Simulation summary

CaHo3Ni4B16 in Pm
functional: r²SCAN
D_calc: 6.86 g/cm^3
energy above the convex hull of competing phases: 66 meV atom⁻¹
N(E_F): 0.26 per eV per atom

GaAgSiSe4 in No. 82
functional: r2SCAN+rVV10
ΔH_f: -0.5 eV per atom